Simulation summary

compound  system  theory  remark  total kinetic energy of the atoms remaining at the end of the 555 fs trajectory [eV]  potential energy change at the end of the simulation (555 fs) [eV]  dissipated energy E$_{diss}$ from damping that mimics the surrounding solid (end of run, 555 fs) [eV]
Cl-covered monoclinic HfO$_{2}$($\bar{1}$11) with 2.3 terminal (on-top) and 6.9 bridging Cl per nm²  one impact of a neutral 25 eV Ar atom, normally incident, offset 0.1 Å from the centre of the widest interatomic gap at the top, straight-line path 0.14 Å from the O 0.6 Å below the top and 1.89 Å from the Hf 0.1 Å below the top, T$_{s}$ = 0 K  r2SCAN molecular dynamics  the total energy wasn't well conserved; one trajectory, not a mean  5.67  8.29  9.54